Simulation summary

Q: What does PBEsol on HSE06 geometries give for a vacancy of O in monoclinic ZrO2 (space group P21/c) (charge +1, spin 1/2, on the O site with 3 Zr at a mean 2.09 Å, about C1 symmetry, nucleus: Zr with 6 O at 2.04 to 2.26 Å, 3.47 Å from the atom with the most spin) (remark: hardly checked against measurements for such a metal; the orbital term is left out, and may be large; the isotropic part lacks core polarization)?
A: The anisotropic component (A∥ − A$_{iso}$)/2 of the ⁹¹Zr hyperfine tensor is -10.5 MHz.